ωB97M-V/SMD//B3LYP-D4 with no outer waters run on aqueous [Cd(C3H2O4)(OH)(H2O)3]⁻, distorted trigonal bipyramidal, singlet, ligand bound by 1 carboxyl O; ligand, in any protonation state: malonate finished: Wiberg bond index (WBI) for Cd–O(carboxyl) = 0.12, WBI(Cd–OH) = 0.29, lowest Cd–O(H2O) WBI = 0.08, largest Cd–water Wiberg bond order = 0.10